DFT results

formula; symmetry; functional; result
tetragonal yttrium cobalt germanide YCo4Ge6; I-42m; DFT-r2SCAN; "average Y Bader charge 1.73 e; average Co Bader charge -0.34 e; average Ge Bader charge -0.06 e"
hexagonal BaZn5 intermetallic; P6/mmm; DFT-r2SCAN; "average Ba Bader charge 1.11 e; average Zn Bader charge -0.22 e"
orthorhombic YAsTe; Pnma; r2SCAN+rVV10; "average Y Bader charge 1.79 e; average As Bader charge -0.66 e; average Te Bader charge -1.12 e"
hexagonal Y3RhIrPtZn3; P-6; DFT-r2SCAN; "average Y Bader charge 1.71 e; average Rh Bader charge -1.29 e; average Ir Bader charge -1.97 e; average Pt Bader charge -1.79 e; average Zn Bader charge -0.03 e"
rhombohedral erbium iron carbide Er2Fe17C3; R-3m; DFT-r2SCAN; "average Er Bader charge 1.71 e; average Fe Bader charge 0.05 e; average C Bader charge -1.43 e"
rhombohedral Y8CP3Se4; R-3m; DFT-r2SCAN; "average Y Bader charge 1.80 e; average C Bader charge -2.37 e; average P Bader charge -2.03 e; average Se Bader charge -1.49 e"
triclinic lithium tantalum oxide Li8Ta2O9; P-1; DFT-r2SCAN; "average Li Bader charge 0.90 e; average Ta Bader charge 2.96 e; average O Bader charge -1.45 e"
tetragonal V5Al3 intermetallic; I4/mmm; DFT-r2SCAN; "average V Bader charge 0.16 e; average Al Bader charge -0.27 e"
orthorhombic PuPt2GeH; Cmcm; DFT-r2SCAN; "average Pu Bader charge 1.56 e; average Pt Bader charge -0.87 e; average Ge Bader charge 0.33 e; average H Bader charge -0.16 e"
monoclinic ytterbium americium niobium oxide Yb2AmNbO6; Pc; DFT-r2SCAN; "average Yb Bader charge 1.86 e; average Am Bader charge 1.72 e; average Nb Bader charge 2.75 e; average O Bader charge -1.36 e"
monoclinic Y6Sb2AsSe3; C2/m; r2SCAN+rVV10; "average Y Bader charge 1.73 e; average Sb Bader charge -1.82 e; average As Bader charge -2.01 e; average Se Bader charge -1.58 e"
Y2Cu4Ga3Al; P-4m2; DFT-r2SCAN; "average Y Bader charge 1.73 e; average Cu Bader charge -0.90 e; average Ga Bader charge -0.36 e; average Al Bader charge 1.24 e"
tetragonal CoNi4Zn3 intermetallic; P4/mmm; DFT-r2SCAN; "average Co Bader charge 0.18 e; average Ni Bader charge -0.21 e; average Zn Bader charge 0.22 e"
hexagonal Ba2Mg6Al3 intermetallic; P-62m; DFT-r2SCAN; "average Ba Bader charge 1.17 e; average Mg Bader charge 0.92 e; average Al Bader charge -2.61 e"
monoclinic rubidium thorium plutonium selenide Rb2ThPuSe4; P2/m; r2SCAN+rVV10; "average Rb Bader charge 0.78 e; average Th Bader charge 2.16 e; average Pu Bader charge 1.55 e; average Se Bader charge -1.32 e"
Hf2Mn7; C2/m; DFT-r2SCAN; "average Hf Bader charge 1.29 e; average Mn Bader charge -0.37 e"
NaAgPuSe3; Cmcm; r2SCAN+rVV10; "average Na Bader charge 0.88 e; average Ag Bader charge 0.14 e; average Pu Bader charge 1.79 e; average Se Bader charge -0.94 e"
cubic silver cadmium chromium selenide AgCdCr4Se8; F-43m; DFT-r2SCAN; "average Ag Bader charge 0.36 e; average Cd Bader charge 0.81 e; average Cr Bader charge 1.26 e; average Se Bader charge -0.78 e"
rhombohedral cesium potassium sodium fluoride Cs4K3NaF8; R-3m; DFT-r2SCAN; "average Cs Bader charge 0.88 e; average K Bader charge 0.88 e; average Na Bader charge 0.92 e; average F Bader charge -0.88 e"
monoclinic C2H3CuO2; P21/m; r2SCAN+rVV10; "average Cu Bader charge 0.68 e; average H Bader charge 0.06 e; average C Bader charge 0.82 e; average O Bader charge -1.24 e"
triclinic C5H10N7NaO2; P-1; r2SCAN+rVV10; "average Na Bader charge 0.89 e; average C Bader charge 0.71 e; average O Bader charge -1.30 e; average N Bader charge -0.70 e; average H Bader charge 0.30 e"
Ba5Bi4; Cmce; r2SCAN+rVV10; "average Ba Bader charge 1.24 e; average Bi Bader charge -1.55 e"
C30H36N2O2; P-1; r2SCAN+rVV10; "average C Bader charge 0.12 e; average H Bader charge 0.05 e; average O Bader charge -1.25 e; average N Bader charge -1.33 e"
cubic cadmium scandium selenide CdSc2Se4; Fd-3m; r2SCAN+rVV10; "average Cd Bader charge 0.87 e; average Sc Bader charge 1.82 e; average Se Bader charge -1.13 e"
rhombohedral lithium calcium phosphide Li4CaP2; R-3m; DFT-r2SCAN; "average Li Bader charge 0.85 e; average Ca Bader charge 1.44 e; average P Bader charge -2.42 e"
PdSn4; Ccce; DFT-r2SCAN; "average Pd Bader charge -0.83 e; average Sn Bader charge 0.21 e"
SrRhF5; C2/c; DFT-r2SCAN; "average Sr Bader charge 1.75 e; average Rh Bader charge 1.72 e; average F Bader charge -0.69 e"
BaRh4As12; Im-3; DFT-r2SCAN; "average Ba Bader charge 1.32 e; average Rh Bader charge -0.18 e; average As Bader charge -0.05 e"
tetragonal TiNb2Pt intermetallic; P42/mmc; DFT-r2SCAN; "average Ti Bader charge 1.07 e; average Nb Bader charge 0.63 e; average Pt Bader charge -2.33 e"
Mg2RhIn; P4/mmm; DFT-r2SCAN; "average Mg Bader charge 1.56 e; average Rh Bader charge -2.25 e; average In Bader charge -0.86 e"
langasite-type Sr3Fe3TaSi2O14; -; r2SCAN+U; "average Sr Bader charge 1.68 e; average Fe Bader charge 1.89 e; average Ta Bader charge 3.02 e; average Si Bader charge 3.30 e; average O Bader charge -1.45 e"
triclinic C11H15N3O3S; P-1; r2SCAN+rVV10; "average C Bader charge 0.09 e; average H Bader charge 0.12 e; average O Bader charge -1.18 e; average N Bader charge -0.81 e; average S Bader charge 3.14 e"